[r²SCAN] tetragonal HfNbSi₂As₂ (space group P4mm, no. 99): permittivity at 633 nm (ε1) = 16, permittivity at 633 nm (ε2) = 15
[r2SCAN+rVV10] KICl4 (space group I4/mcm): mean Bader charge (K) = 0.87 e, mean Bader charge (I) = 1.19 e, mean Bader charge (Cl) = -0.51 e